DFT results

HSE06 on r2SCAN+rVV10 geometries predicts that monoclinic ZrO2 (P21/c) with uncompensated O vacancies on 3.12% of O sites (pseudomorphic to the polar phase's (111) plane biaxially strained by +2%, adopting its own minimum-energy orientation, Zr32O62 cell) (remark: not checked against measurements) has a highest occupied state relative to that of the polar Pca2_1 film (anion alignment) of 0.48 eV and a ΔE_CBM vs polar Pca21 film (anion alignment) of 0.00 eV.

DFT (PBEsol) gives a single Mn adatom on Ir(111) under 3% of biaxial tension (remark: the same calculation in r2SCAN+rVV10 missed its lab check on metal adatoms) an E_ads (vs. isolated atom, negative = bound) of -4.421 eV.

DFT (PBEsol) predicts that the band of the symmetric Ru-C stretch of C bonded to two C and three Ru (mixed with the Ru-C stretch of CH bonded to two C and Ru; one mode per cell) at the reacting site after the step C5H5* → C5H4* + H* (earlier: Cp is adsorbed alone) on clean Ru(0001) surface (1.0 nm² surface cell) (remark: not checked against measurements; the product may have lower forms) has an IR intensity per cell with the field normal to the surface of 2.4 km/mol.

RPBE ΔSCF on r2SCAN+rVV10 geometries gives a surface N atom (bonded to H and Ti, and to N of the adsorbate; 1.1 Å above the adsorbate-free surface's top heavy atom) beside adsorbed atomic N on TiN(111) with a full NH adlayer extending the nitrogen sublattice (adsorption density 1.08 nm⁻²) (remark: its lab check passed, but had no case like this; an idealized termination; a bond of the surface opens) a BE(N 1s) relative to the Fermi edge with single-line experimental calibration of 397.68 eV and a binding energy offset of the nitrogen 1s photoemission peak from the substrate's own peak of 0.46 eV.

PBEsol on HSE06 geometries predicts that the point defect Pd_C in carbon (Fd-3m) (charge -1, spin 3/2, about Td symmetry, nucleus: C with 4 C at 1.52 to 1.55 Å, 3.93 Å from the atom with the most spin, mean of 12 alike) has an A_iso(¹³C) of 13.2 MHz, a ¹³C anisotropic hyperfine parameter b (A∥ = a + 2b) of 1.17 MHz and a Voronoi spin population of the atom of 0.030 electrons.

DFT (r2SCAN) gives N on O's site next to Na on Mg's site in MgO (Fm-3m) (charge +4, Cs symmetry, atom: the defect's N, with 3 O, 3 Mg and 1 Na as neighbours) a maximum eigenvalue of the atom's 3×3 on-site Hessian block (all other atoms frozen) of 35.0 eV/Å², an on-site force constant along the intermediate principal axis (all other atoms fixed) of 21.8 eV/Å² and a lowest eigenvalue of the single-atom Hessian (all other atoms frozen) of 20.5 eV/Å².

HSE06-D3//r2SCAN+rVV10 predicts that NF3 adsorbed on hydroxylated β-Ga2O3(010), with 5.8 terminal OH and 5.8 bridging OH per nm² (coverage 0.73 per nm², reacted: split into NOF (with O from the surface, unbound) and 2 × F (on Ga), 2 F-N bonds opened) (remark: not checked against measurements; other products may be lower) has an adsorption energy with surface reaction, referenced to the gas-phase molecule (exothermic negative) of -4.12 eV.

DFT-LDA gives zinc blende AlN with Sr on 12.5% of the cation sites and Ti on 12.5% of the cation sites (stress-free, one quasi-random Al36Sr6Ti6N48 cell) (remark: not checked against measurements) an a-axis lattice constant of 4.500 Å.

PBEsol on HSE06 geometries gives Al on Ti's site next to Mg on Ti's site in rutile TiO2 (P42/mnm) (charge 0, spin 1/2, about C1 symmetry) (remark: a lower, rearranged state exists) a total net spin on aluminum atoms of 0.00 electrons, a total net spin on magnesium atoms of 0.01 electrons, a total net spin on oxygen atoms of 1.02 electrons and a total net spin on titanium atoms of -0.02 electrons.

rev-vdW-DF2 predicts that Al(acac) adsorbed on Al/Cu-terminated θ-CuAl2(101) (acac: acetylacetonate) has a q_Bader(ads) of -0.50 e, a work function change upon adsorption at one adsorbate per 1.41 nm² of -0.19 eV and a highest adsorbate normal-mode frequency (harmonic approximation) of 3068 cm^-1.

DFT (r2SCAN) gives the 12 non-hydroxyl O atoms (those within 4 Å of the defect) at interstitial H (charge +1; as a hydroxyl; nearest metals Ga at 2.4 Å, Zn at 2.4 Å, Zn at 2.5 Å, Ga at 2.6 Å and Zn at 2.7 Å) in amorphous Ga-Zn oxide (Ga:Zn = 1:5) (remark: not checked against measurements; a learned potential made the glass; without the cell's charged background, about 0.2 eV higher per unit of positive charge) an average initial-state O 1s core-level binding energy shift relative to the same atoms in the defect-free structure of 0.03 eV.

hybrid DFT (HSE06) gives silver interstitial close to the amorphous HfO2/amorphous InGaZn4O7 interface (on the amorphous InGaZn4O7 side of interface 2 at 3.7 Å, 4 O neighbours in the +5 state and 3 O + 3 Zn in the +1 state) (remark: one site in one model; shallow levels aren't counted; includes a wider rearrangement of the stack; the defect moves or rebonds away from this site; its depth differs with its charge) a stable charge state at the a-InGaZn4O7 VBM of 5 e and a stable charge state with the Fermi level at the conduction band minimum of a-InGaZn4O7 of 1 e.